Calculated properties

compound, symmetry, system, method, Sn solution energy E_sol [eV], solution energy of Sn at the solubility limit [eV], V(cell with one Sn solute) − V(pristine cell) [Å3]
KGe3Si2, #12, dilute Sn impurity, r2SCAN, 0.06, 0.23, 10.2